Computed values

Formula & Space group & Case & Theory & Density of states within about 0.4 eV of the Fermi level [states/eV per atom] \\
\hline
Ba3O9TaTi2 & P-3m1, #164 & neutral O vacancy defect (next to 1 Ta and 1 Ti), 30-atom supercell & GGA-PBEsol & 0.307 \\